1. NaLiTaNbO6 (C2, No. 5): MACE-MPA-0 (machine-learned potential) volume 13.5 Å³ per atom
2. TiSnSi2S8 (P-42m, No. 111): DFT-LDA volume 21.1 Å³ per atom